Calculated properties

amorphous InGaZnO_x (In/Ga/Zn molar ratio 3/1/2), O atom (bonded to 1 In, 1 Ga and 1 Zn; 2.64 Å from the defect) at interstitial H (charge -1; as H on metal; nearest metals In at 1.7 Å, Ga at 1.9 Å, Zn at 2.9 Å, Ga at 3.0 Å and Ga at 3.2 Å) / HSE06 on r2SCAN geometries (remark: such values missed their lab check; a learned potential made the glass; usually not the lowest form at this charge; the sign means little, as η is near 1) / ¹⁷O quadrupolar coupling constant C_Q 3.40 MHz
amorphous InGaZnO_x (In/Ga/Zn molar ratio 3/2/1), O atom (bonded to 2 In, 1 Ga and 1 Zn; 2.76 Å from the defect) at an O vacancy holding one H (charge -1; as H on metal; the missing O was bonded to 2 In and 1 Zn; nearest metals In at 2.0 Å, Zn at 2.3 Å, In at 2.5 Å, Ga at 2.8 Å and Ga at 3.4 Å) / DFT-r2SCAN (remark: such values missed their lab check; a learned potential made the glass; it may ionize in a larger cell; metals trap two of the electrons, and in HSE06 such forms are almost never as stable as charge +1) / ¹⁷O quadrupolar coupling constant C_Q 1.68 MHz / EFG asymmetry parameter η 0.83
amorphous InGaZnO4 of low density (4.75 g/cm³), O atom (bonded to 2 In and 1 Ga; 3.14 Å from the defect) at an O vacancy holding one H (charge -1; as H on metal; the missing O was bonded to 1 In, 1 Ga and 1 Zn; nearest metals In at 2.0 Å, Zn at 2.0 Å, Ga at 2.0 Å, Ga at 3.0 Å and Zn at 3.7 Å) / LAK on r2SCAN geometries (remark: such values missed their lab check; a learned potential made the glass; it may ionize in a larger cell; metals trap two of the electrons, and in HSE06 such forms are almost never as stable as charge +1) / ¹⁷O quadrupolar coupling constant C_Q -4.96 MHz
amorphous InGaZnO_x (In/Ga/Zn molar ratio 1/1/4), O atom (of a hydroxyl; neighbours Zn at 1.98 Å (which has 5 O), Zn at 1.99 Å (4 O); H at 0.973 Å; 0.97 Å from the defect) at interstitial H (charge -1; as a hydroxyl; nearest metals Zn at 2.2 Å, Zn at 2.4 Å, Zn at 2.4 Å, Ga at 2.6 Å and In at 2.9 Å) / DFT-r2SCAN (remark: such values missed their lab check; a learned potential made the glass; it may ionize in a larger cell; metals trap two of the electrons, and in HSE06 such forms are almost never as stable as charge +1) / ¹⁷O quadrupolar coupling constant C_Q -5.63 MHz / EFG asymmetry parameter η 0.75
amorphous indium-gallium oxide (1:1 In:Ga), O atom (bonded to 3 In; to 3 In and 1 Ga without the defect; 2.59 Å from the defect) at interstitial H (charge -1; as a hydroxyl; nearest metals Ga at 2.4 Å, Ga at 2.5 Å, In at 2.7 Å, In at 2.7 Å and Ga at 2.7 Å) / DFT-r2SCAN (remark: such values missed their lab check; a learned potential made the glass; metals trap two of the electrons, and in HSE06 such forms are almost never as stable as charge +1; includes a lasting rearrangement of the glass) / ¹⁷O quadrupolar coupling constant C_Q 3.74 MHz / EFG asymmetry parameter η 0.38
amorphous InGaZnO_x (In/Ga/Zn molar ratio 2/1/1), O atom (bonded to 2 In, 1 Ga and 1 Zn; 2.66 Å from the defect) at an O vacancy (charge 0; the missing O was bonded to 1 In and 2 Ga; nearest metals Ga at 1.6 Å, Ga at 1.6 Å, In at 2.1 Å, Zn at 3.2 Å and In at 3.2 Å) / DFT-r2SCAN (remark: such values missed their lab check; a learned potential made the glass) / ¹⁷O quadrupolar coupling constant C_Q -2.03 MHz / EFG asymmetry parameter η 0.46
amorphous InGaZnO_x (In/Ga/Zn molar ratio 1/3/6), O atom (of a hydroxyl; neighbours Ga at 1.89 Å (which has 4 O), Zn at 2.06 Å (4 O); H at 0.965 Å; 0.97 Å from the defect) at interstitial H (charge +1; as a hydroxyl; nearest metals Ga at 2.4 Å, Zn at 2.6 Å, Zn at 2.7 Å, Zn at 2.8 Å and Ga at 3.2 Å) / DFT-r2SCAN (remark: such values missed their lab check; a learned potential made the glass) / ¹⁷O quadrupolar coupling constant C_Q -7.13 MHz / EFG asymmetry parameter η 0.78
amorphous InGaZnO_x (In/Ga/Zn molar ratio 3/1/1), O atom (bonded to 1 In and 2 Ga; to 2 In and 2 Ga without the defect; 1.95 Å from the defect) at an O vacancy (charge +2; the missing O was bonded to 1 In and 2 Ga; nearest metals Ga at 2.0 Å, In at 2.1 Å, Ga at 2.3 Å, Zn at 2.7 Å and In at 3.4 Å) / DFT-r2SCAN (remark: such values missed their lab check; a learned potential made the glass) / ¹⁷O quadrupolar coupling constant C_Q 5.35 MHz / EFG asymmetry parameter η 0.33
amorphous InGaZnO_x (In/Ga/Zn molar ratio 1/1/2), O atom (bonded to 1 Ga and 2 Zn; 3.20 Å from the defect) at an O vacancy (charge +2; the missing O was bonded to 2 Ga and 1 Zn; nearest metals Zn at 1.9 Å, Ga at 2.2 Å, Zn at 2.5 Å, Zn at 2.6 Å and Ga at 2.9 Å) / DFT-r2SCAN (remark: such values missed their lab check; a learned potential made the glass; includes a lasting rearrangement of the glass) / ¹⁷O quadrupolar coupling constant C_Q 5.32 MHz / EFG asymmetry parameter η 0.67
amorphous In-Ga-Zn oxide (In:Ga:Zn = 2:2:1), O atom (bonded to 2 In and 1 Ga; 3.24 Å from the defect) at interstitial H (charge -1; as H on metal; nearest metals Ga at 1.8 Å, Zn at 1.9 Å, In at 2.0 Å, Ga at 3.3 Å and Zn at 3.7 Å) / HSE06 on r2SCAN geometries (remark: such values missed their lab check; a learned potential made the glass; usually not the lowest form at this charge) / ¹⁷O quadrupolar coupling constant C_Q 5.13 MHz
amorphous indium-gallium oxide (3:1 In:Ga), O atom (bonded to 2 In and 1 Ga; 2.84 Å from the defect) at an O vacancy (charge 0; the missing O was bonded to 2 In and 1 Ga; nearest metals Ga at 1.6 Å, In at 2.0 Å, In at 2.2 Å, Ga at 3.0 Å and In at 3.5 Å) / LAK on r2SCAN geometries (remark: such values missed their lab check; a learned potential made the glass) / ¹⁷O quadrupolar coupling constant C_Q 4.93 MHz
amorphous InGaZnO_x (In/Ga/Zn molar ratio 5/1/6), O atom (bonded to 2 In and 2 Zn; 3.36 Å from the defect) at an O vacancy holding one H (charge -1; as H on metal; the missing O was bonded to 2 In and 2 Zn; nearest metals Zn at 2.0 Å, Zn at 2.1 Å, In at 2.1 Å, In at 2.3 Å and In at 3.7 Å) / LAK on r2SCAN geometries (remark: such values missed their lab check; a learned potential made the glass; metals trap two of the electrons, and in HSE06 such forms are almost never as stable as charge +1; includes a lasting rearrangement of the glass) / ¹⁷O quadrupolar coupling constant C_Q 2.83 MHz
Ga₂O₃ in the amorphous phase, O atom (bonded to 3 Ga; 3.06 Å from the defect) at an O vacancy (charge 0; the missing O was bonded to 3 Ga; nearest metals Ga at 1.1 Å, Ga at 1.7 Å, Ga at 2.6 Å, Ga at 3.1 Å and Ga at 3.5 Å) / HSE06 on r2SCAN geometries (remark: such values missed their lab check; a learned potential made the glass) / ¹⁷O quadrupolar coupling constant C_Q 5.92 MHz
amorphous In-Ga-Zn oxide (In:Ga:Zn = 1:2:1), O atom (bonded to 2 In and 1 Ga at 1.89 to 2.18 Å), defect-free, quenched sample 2 / DFT-r2SCAN (remark: such values missed their lab check; a learned potential made the glass) / ¹⁷O quadrupolar coupling constant C_Q 6.13 MHz / EFG asymmetry parameter η 0.69
amorphous InGaZnO_x (In/Ga/Zn molar ratio 5/1/3), O atom (bonded to 2 In and 1 Ga at 1.82 to 2.18 Å), sample 3, generated by quenching, no defect introduced / DFT-r2SCAN (remark: such values missed their lab check; a learned potential made the glass) / ¹⁷O quadrupolar coupling constant C_Q 5.48 MHz / EFG asymmetry parameter η 0.37
amorphous In-Ga-Zn oxide (In:Ga:Zn = 4:2:3), O atom (bonded to 2 In and 1 Ga; 3.23 Å from the defect) at an O vacancy holding one H (charge +1; as H on metal; the missing O was bonded to 2 In and 1 Ga; nearest metals Ga at 1.7 Å, In at 2.2 Å, In at 2.3 Å, Zn at 2.7 Å and Zn at 3.5 Å) / HSE06 on r2SCAN geometries (remark: such values missed their lab check; a learned potential made the glass) / ¹⁷O quadrupolar coupling constant C_Q 5.68 MHz